Simulation summary

DFT (PBEsol) predicts that the (100) surface of Rb2AgVSe4 in Fddd (4.4 Å film) has an EA of 3.76 eV.
optPBE-vdW predicts that Hf substituting for Ti in L12 TiAl3 in Pm-3m (1 in 8) has an energy of substitution of 0.11 eV.
DFT-LDA predicts that MgPd5Ga2 in I4/mmm has an electronic density of states near the Fermi level (within about 0.4 eV) of 0.273 states/eV per atom.
DFT-LDA gives Mg6Se2STe3 in P31m a calculated E_gap of 1.51 eV.
DFT-LDA gives the (110) face of GaCoRuZr in F-43m (8.6 Å thin film) an electronic density of states near the Fermi level (within about 0.2 eV) of 0.600 states/eV per atom.
HSE06 hybrid DFT predicts that a substitutional cadmium impurity at the gallium site (4-fold site) in Ga4CoRuSc3 in P3 (1 of 12 replaced) has an energy of substitution of 1.34 eV.
PET-OMat-S (machine-learned potential) predicts that a substitutional chromium impurity at the tungsten site in Zn6W in Fm-3m (1 of 4 replaced) has an energy of substitution of -0.06 eV.
SevenNet-0 (machine-learned potential) gives Sn2Rh3IrSc6 in I4mm a formation enthalpy of -0.93 eV per atom.
PBEsol+D3(BJ) predicts that ordered Ba4As2Se0.5S0.5 in F-43m has a mean atomic volume of 41.2 Å3/atom.
DFT (PBEsol) gives Co4Mo in C2/m an electronic density of states near the Fermi level (within about 0.4 eV) of 1.352 states/eV per atom, a near-E_F spin polarization of -19.23 %, a Hill shear modulus of 120.4 GPa, a Young's modulus (Voigt–Reuss–Hill average) of 311.1 GPa, a max. atomic spin moment m_s of 0.945 μB and a ν_VRH of 0.292.
r2SCAN meta-GGA gives the (100) face of Al5Zn2Sr in Immm (10.4 Å thin film) a specific surface energy of 0.77 J/m².
DFT (PBEsol) gives PbSr4Se5 in I4/m a mean atomic volume of 29.5 Å3/atom.
r2SCAN meta-GGA predicts that a substitutional niobium impurity at the hafnium site (site 1 of 2) in ZnHf4C2Sb in P-6m2 (1 of 16 replaced) has a unit-cell parameter a of 3.318 Å, a unit cell dimension c of 13.95 Å, a mean dopant-site bond length (CN = 3) of 2.240 Å and a change in average atomic volume of -0.567 %.
HSE06 hybrid DFT predicts that a substitutional vanadium impurity at the mercury site in stannite HgCu2GeS4 in I-42m (1 of 5 replaced) has a calculated HOMO-LUMO energy gap ΔE_HL of 0.771 eV, a total spin magnetic moment of the cell of 3 μB and a max. atomic spin moment m_s of 2.533 μB.
SCAN+rVV10 gives the (010) face of IrPTe in Pca2_1 (18.2 Å thin film) a calculated minimum direct band gap of 0.980 eV.
HSE06 hybrid DFT gives the (001) face of K2UO4 (potassium uranate) in I4/mmm (19.8 Å thin film) a calculated minimum direct band gap of 4.105 eV.
r2SCAN meta-GGA gives a neutral Zn vacancy in W2Rh3Zn in P4/mmm (24-atom cell, from the pure elements) a formation energy E_f of 2.43 eV.
DFT (PBEsol) predicts that the (11-20) face of BeHgMgS3 in P3m1 (7.7 Å thin film) has an EA of 3.87 eV.
SOGGA gives a neutral Te vacancy (site 2 of 3) in Ag3SiTe4 in Pmn21 (32-atom cell) an electronic density of states near the Fermi level (within about 0.4 eV) of 0.437 states/eV per atom.
HSE06 hybrid DFT gives neutral titanium on the molybdenum site in MoTi4 in P-1 (Ti-rich limit, 30-atom supercell) (remark: doubtful: it includes the strain energy of another functional's geometry) a formation energy E_f of 0.47 eV.
DFT (PBEsol) gives ZnCdO2 in Cm a Hill shear modulus of 25.97 GPa, a Young's modulus (Voigt–Reuss–Hill average) of 72.80 GPa, a formation energy referenced to the P63mc phases of ZnO and CdO of 6.233 meV/atom, a ν_VRH of 0.402, a polycrystalline P-wave velocity of 4.990 km s⁻¹ and a transverse sound velocity v_t of the polycrystalline aggregate of 2.025 km s⁻¹.
PET-OMAD-S (machine-learned potential) gives AlZn8Pt6 in R-3 a formation enthalpy of -0.46 eV per atom.
optPBE-vdW gives a neutral Si-on-N antisite (next to 1 Ge) in Sn3GeSi2N8 in R3m (28-atom cell) (remark: doubtful) a total spin magnetic moment of the cell of 0.248 μB and a max. atomic spin moment m_s of 0.053 μB.
DFT (PBEsol) predicts that ZrPd2O6 in P-31m has a mean atomic volume of 11.2 Å3/atom.